First-principles data

DFT-HSE06 run on 2H-tungsten ditelluride (space group P63/mmc) finished: calculated least direct gap = 1.35 eV
DFT-HSE06 run on Cd1 Ge1 I2 Sb2 Te4 (space group P-3m1) finished: calculated least direct gap = 1.11 eV
DFT-HSE06 run on HfNiSi (hafnium nickel silicide) (space group F-43m) finished: calculated least direct gap = 1.62 eV
DFT-HSE06 run on ZnMnS2 (zinc manganese sulfide) (space group Pmc21) finished: calculated least direct gap = 3.53 eV, density = 3.63 g/cm³, energy above competing phases = 8 meV/atom